Simulation summary

Within r2SCAN+rVV10, an unsupported (001) nanosheet comprising 6 cationic layers of orthorhombic Pbcn-HfO₂ (indexed on a 4.9 × 5.7 × 5.2 Å cell, with 1 H2O taken up on each face per 28 Å² cell) (remark: not checked against measurements; sensitive to the arrangement of H; the k-mesh can miss a band edge) is found to have an electron affinity from the bulk CBM, averaged over both surfaces of 1.38 eV.